Co1 Te2 in Pbca, #61 was studied in r²SCAN+rVV10, where its net magnetic moment μ equals 0.33 Bohr magnetons per atom.

Within r2SCAN, N2 O1 Ta2 in Pbca, #61 is found to have a net magnetic moment μ of 0.00 Bohr magnetons per atom.